We ran r²SCAN on anticotunnite Mg2Ge (biaxially strained by +1.6% in the (001) plane) and found that its electronic DOS in a window of about ±0.4 eV centered on the Fermi energy is 0.152 states/eV per atom, its strain energy per atom is 3.773 meV atom⁻¹ and its mean biaxial stress (tension positive) is 1.889 GPa.

We ran GGA-PBEsol on ordered Hf0.5Zr0.5W2MoC3 (space group Pm, #6) and found that its electronic DOS in a window of about ±0.4 eV centered on the Fermi energy is 0.412 states/eV per atom.

We ran GGA-PBEsol on VTiS2 (space group P-3m1, #164) and found that its electronic DOS in a window of about ±0.4 eV centered on the Fermi energy is 0.675 states/eV per atom and its energy relative to the ordered P-31m structure is -0.516 meV atom⁻¹.

We ran GGA-PBEsol on Ag4Ba2SrCaBi4 (space group C2/m) and found that its electronic DOS in a window of about ±0.4 eV centered on the Fermi energy is 0.104 states/eV per atom, its Voigt–Reuss–Hill shear modulus is 24.74 GPa, its Hill-averaged Young's modulus is 61.81 GPa, its ν_VRH is 0.249, its polycrystalline P-wave velocity is 3.072 km/s and its S-wave velocity of the polycrystalline material is 1.776 km/s.

We ran TM on As4Te3 (space group R-3m, #166) and found that its electronic DOS in a window of about ±0.4 eV centered on the Fermi energy is 0.205 states/eV per atom.

When AgNiB2Cl8 (space group P-3m1, #164) is calculated with LDA+U (remark: doubtful: the average over energy may be far from the value at the Fermi level itself, and can even change the other way), the electronic DOS in a window of about ±0.4 eV centered on the Fermi energy is 0.239 states/eV per atom.

We ran r²SCAN on Sc6Co3AsP2 (space group C2) (at 2.5 GPa) and found that its electronic DOS in a window of about ±0.4 eV centered on the Fermi energy is 0.646 states/eV per atom.

When TiNb2AlC2 (space group P63/mmc) is calculated with GGA-PBEsol, the electronic DOS in a window of about ±0.4 eV centered on the Fermi energy is 0.302 states/eV per atom, the Voigt–Reuss–Hill shear modulus is 134.4 GPa, the Hill-averaged Young's modulus is 330.0 GPa, the elastic tensor component C11 is 370.1 GPa, the elastic tensor component C12 is 110.1 GPa and the elastic tensor component C13 is 130.1 GPa.

When SnAuSb (space group P-43m, #215) is calculated with LDA (remark: doubtful), the electronic DOS in a window of about ±0.4 eV centered on the Fermi energy is 0.327 states/eV per atom.

We ran r²SCAN on Zn3Sn3SeTe5 (space group P2/m, #10) and found that its electronic DOS in a window of about ±0.4 eV centered on the Fermi energy is 0.237 states/eV per atom.

When Zr2Co2Hf3Si5 (space group Pmm2, #25) is calculated with GGA-PBEsol, the electronic DOS in a window of about ±0.4 eV centered on the Fermi energy is 0.699 states/eV per atom.

When LuSe2 (space group Pmmn, #59) is calculated with GGA-PBEsol, the electronic DOS in a window of about ±0.4 eV centered on the Fermi energy is 0.152 states/eV per atom.

We ran GGA-PBEsol on Bi2InS4 (space group Pbam, #55) and found that its electronic DOS in a window of about ±0.4 eV centered on the Fermi energy is 0.392 states/eV per atom.

When Fe2Au2Sr3O5Se2 (space group I4/mmm, #139) is calculated with GGA-PBEsol, the electronic DOS in a window of about ±0.4 eV centered on the Fermi energy is 0.312 states/eV per atom, the spin polarisation near the Fermi level is -27.26 % and the largest local spin magnetic moment μ_spin is 2.945 Bohr magnetons.

When HfSc5N6 (space group C2/m, #12) (under uniaxial strain of -1% in the [100] direction) is calculated with HSE, the electronic DOS in a window of about ±0.4 eV centered on the Fermi energy is 0.103 states/eV per atom.

We ran GGA-PBEsol on orthorhombic TiLaO3 (space group Pnma, #62) (under +6.75% shear between [010] and [001]) and found that its electronic DOS in a window of about ±0.4 eV centered on the Fermi energy is 0.442 states/eV per atom, its strain energy per atom is 12.37 meV atom⁻¹ and its tangential stress is 4.944 GPa.

We ran GGA-PBEsol on Al5Ni3PtCo (space group I4mm, #107) and found that its electronic DOS in a window of about ±0.4 eV centered on the Fermi energy is 0.505 states/eV per atom.

We ran HISS on Fe2Y4Cd3 (space group P2/m, #10) (spins antiparallel between neighbouring (010) planes) and found that its electronic DOS in a window of about ±0.4 eV centered on the Fermi energy is 0.503 states/eV per atom and its largest local spin magnetic moment μ_spin is 2.534 Bohr magnetons.

We ran r²SCAN on AlCu9NiIr (space group P3m1, #156) and found that its electronic DOS in a window of about ±0.4 eV centered on the Fermi energy is 0.486 states/eV per atom.

We ran r²SCAN on Ga4In4As6BiSb (space group Pm) and found that its electronic DOS in a window of about ±0.4 eV centered on the Fermi energy is 0.073 states/eV per atom.

When Ti3Ni4 (space group R-3) (at 12 GPa) is calculated with GGA-PBEsol, the electronic DOS in a window of about ±0.4 eV centered on the Fermi energy is 0.856 states/eV per atom.

We ran EV93 on MoMnAs (space group P4/nmm) (-3% uniaxial strain along [100]) and found that its electronic DOS in a window of about ±0.4 eV centered on the Fermi energy is 0.656 states/eV per atom and its largest local spin magnetic moment μ_spin is 3.203 Bohr magnetons.

When In3Al3P5Sb (space group P3m1) (-1.5% biaxial strain in the (10-10) plane) is calculated with GGA-PBEsol, the electronic DOS in a window of about ±0.4 eV centered on the Fermi energy is 0.091 states/eV per atom, the strain energy per atom is 3.892 meV atom⁻¹ and the mean biaxial stress (tension positive) is -1.794 GPa.

When Ru3NbO8 (space group C2/m, #12) is calculated with WC, the electronic DOS in a window of about ±0.4 eV centered on the Fermi energy is 0.691 states/eV per atom.